Simulation summary

We ran DD-PBE0 on HSE06 geometries on a pair made of a zinc-on-indium substitution and a gallium-on-indium substitution in bixbyite diindium trioxide (space group Ia-3) (charge 0, spin 1/2, on the In site with 6 O at a mean 2.18 Å and the In site with 6 O at a mean 2.19 Å, about C1 symmetry, nucleus: In with 6 O at 2.13 to 2.21 Å, 2.21 Å from the atom with the most spin) (remark: a lower, rearranged state exists; the isotropic part lacks core polarization) and found that its indium-115 isotropic HFC constant is -103 MHz and its axial hyperfine parameter b for indium-115 (with A∥ = a + 2b) is -2.89 MHz.
We ran HSE06 hybrid DFT on In on P's site in zinc-blende InP (space group F-43m) (charge +2, spin 1, about C3v symmetry, nucleus: In with 4 P at 2.54 to 2.57 Å, 6.49 Å from the atom with the most spin, mean of 6 alike) (remark: the ground state is unsure; the isotropic part lacks core polarization) and found that its indium-115 isotropic HFC constant is 18.8 MHz and its axial hyperfine parameter b for indium-115 (with A∥ = a + 2b) is 3.33 MHz.
We ran PBEsol on HSE06 geometries on a rhodium-on-gallium substitution in InGaZnO4 (indium gallium zinc oxide) (space group P2/m) (Ga and Zn ordered in rows, charge 0, spin 1, about Cs symmetry, nucleus: In with 6 O at 2.16 to 2.24 Å, 3.67 Å from the atom with the most spin) (remark: the isotropic part lacks core polarization) and found that its indium-115 isotropic HFC constant is 7.39 MHz and its axial hyperfine parameter b for indium-115 (with A∥ = a + 2b) is 0.56 MHz.